Simulation summary

formula; system; functional; remark; result
adsorbed Ca atom on the Al termination of I4/mmm Al4Ca(112); ideal cut, lowest-energy termination; r2SCAN; not checked against measurements; "Vineyard attempt frequency (across [-110]) 11 THz; magnitude of the saddle's imaginary frequency (across [-110]) 1.9 THz"
clean Ru(0001) surface; "bis(ethylcyclopentadienyl)ruthenium adsorbed on a full inhibitor layer of benzenethiol (bound by PhSH → C6H5* + S* + ½ H2; 1.9 per nm²), less one molecule per cell,, 1.57 nm² cell, gas at 10 Pa"; transition-state theory on optB88-vdW//r2SCAN+rVV10; "not checked against measurements; the inhibitors move aside, over an unknown barrier; with estimated vibrations"; log10 of the equilibrium fractional coverage by the intact molecule, ignoring reactions (250 °C) 0.0
Q³ α-cristobalite SiO2(101) surface (4.9 SiOH nm⁻²); "band of the skeletal bend at C bonded to three C and Hf (mixed with the C-C stretch of CH3 bonded to C; 4 modes per cell) at the reacting site after the step O-H* + Hf(MeCp)2Me(OMe) → O-Hf(MeCp)2(OMe)* + CH4, 1.6 nm² cell"; PBEsol; "not checked against measurements; the product may have lower forms; rough, from few k-points"; infrared intensity (per cell, summed over both in-plane directions) 32 km/mol
polar orthorhombic (Pca21) ZrO2 with Sc on 6.25% of the cation sites and compensating vacancies on 1.56% of the O sites; (111) film at -1% biaxial strain, one quasi-random Zr30Sc2O63 cell; r2SCAN; not checked against measurements; "lattice constant a 5.249 Å; lattice constant b 5.048 Å; lattice constant c 5.100 Å"
the gas-phase reaction RuCl3 → RuCl2 + Cl; -; PBE0-D3(BJ); -; "Ru-Cl distance to the leaving ligand in the reactant 2.204 Å; total Wiberg-Mayer bond order to the leaving ligand 0.86; relaxed force constant of the bond that breaks 256 N/m; Bader charge on the leaving ligand in the reactant -0.43 e; electronic dissociation energy to unrelaxed fragments 328 kJ/mol"
amorphous In-Zn-O with In:Zn = 1:3; "O atom (bonded to 2 In and 2 Zn; 2.65 Å from the defect) at interstitial H (charge -1; as H on metal; nearest metals Zn at 1.6 Å, Zn at 1.9 Å, In at 2.9 Å, Zn at 3.0 Å and Zn at 3.0 Å)"; r2SCAN; "such values missed their lab check; a learned potential made the glass; usually not the lowest form at this charge"; "quadrupole coupling C_Q of ¹⁷O 2.84 MHz; field-gradient asymmetry η 0.52"
bare Cu(111); Cl atom (bonded to 3 Cu of the surface) of reacted POCl3 (split into Cl2OP (on Cu) and Cl (on Cu)), coverage 1.14 per nm²; PBEsol ΔSCF on r2SCAN+rVV10 geometries; "its lab check passed, but had no case like this; other products may be lower"; core-level Cl 2p3/2 binding energy (from the Fermi level, calibrated to one measured line) 198.38 eV
dissociation of an isolated WSF molecule into WF and S⁻ upon capture of a free electron; -; PBE0-D3(BJ)//ωB97X-D3(BJ); not checked against measurements; thermochemical threshold energy at 0 K 3.54 eV